DFT results

Y5AlN6 (Cmmm) was studied in HSE (remark: without LO-TO splitting), where its highest zone-center phonon equals 611 cm-1.